Q: What does DFT-r2SCAN give for rhombohedral Zr₄N₅ (R3̄m)?
A: The E_f is -1.76 eV per atom.

Q: What does DFT-PBEsol give for hexagonal Zn₃Ni₂Y (P6/mmm)?
A: The E_f is -0.41 eV per atom.

Q: What does r2SCAN+rVV10 give for triclinic Zn₄Cd₄SeS₇ (P1)?
A: The E_f is -0.86 eV per atom.

Q: What does DFT-r2SCAN give for tetragonal SnPdBaS₄ (I4/mcm)?
A: The E_f is -1.03 eV per atom.

Task: estimate the DFT-r2SCAN result for trigonal Ni₃Co (P3̄m1).
Answer: E_f 0.00 eV per atom

Task: estimate the r2SCAN+rVV10 result for tetragonal ordered InSb₀.₅P₀.₅ (I4̄2d).
Answer: E_f -0.25 eV per atom

Task: estimate the DFT-r2SCAN result for tetragonal Au₄Y (I4/m).
Answer: E_f -0.62 eV per atom

Task: estimate the DFT-r2SCAN result for NaFe12As6 (P-31m).
Answer: E_f -0.10 eV per atom

Task: estimate the r2SCAN+rVV10 result for trigonal Y₂O₂Te (P3̄m1).
Answer: E_f -3.21 eV per atom

Task: estimate the DFT-r2SCAN result for tetragonal RuMo₂Ti₂ (I4/mmm).
Answer: E_f -0.45 eV per atom

Q: What does DFT-r2SCAN give for orthorhombic La₂N₃ (Cmcm)?
A: The E_f is -1.21 eV per atom.

Q: What does DFT-r2SCAN give for monoclinic ZrAg₄O₅ (C2/m)?
A: The E_f is -1.16 eV per atom.

Q: What does DFT-r2SCAN give for hexagonal Bi₂O₃ (P6₃mc)?
A: The E_f is -1.23 eV per atom.
Measurements on Bi2O3 (monoclinic, P21/c) find a formation enthalpy of -1.19 eV/atom (298 K).

Q: What does DFT-r2SCAN give for Mg10Hg2B18O39 (P3m1)?
A: The E_f is -2.61 eV per atom.

Task: estimate the r2SCAN+rVV10 result for monoclinic In₃Li₃SiTe₄Se₄ (Pc).
Answer: E_f -0.74 eV per atom

Q: What does HSEsol give for monoclinic InSc₂Au₂AgO₆ (C2/m)?
A: The E_f is -1.96 eV per atom.

Q: What does DFT-r2SCAN give for hexagonal Os₃HoB₂ (P6/mmm)?
A: The E_f is -0.39 eV per atom.

Task: estimate the r2SCANh result for monoclinic Sr₂CdGe₃P₆O₂₄ (Cm).
Answer: E_f -2.42 eV per atom

Q: What does DFT-r2SCAN give for CuMg2GaSe4 (I-42m)?
A: The E_f is -0.99 eV per atom.

Task: estimate the DFT-r2SCAN result for hexagonal Ni₄PrB (P6/mmm).
Answer: E_f -0.37 eV per atom

Task: estimate the DFT-r2SCAN result for tetragonal Pt₅₀Cs (I4/m).
Answer: E_f 0.10 eV per atom

Q: What does r2SCAN+rVV10 give for MnW6ReSe16 (Amm2)?
A: The E_f is -0.53 eV per atom.

Q: What does r2SCAN+rVV10 give for Li2Mo2O7 (P-1)?
A: The E_f is -2.22 eV per atom.

Q: What does DFT-r2SCAN give for monoclinic Sn₄CdNb₆Hf₄C₈ (P2/m)?
A: The E_f is -0.65 eV per atom.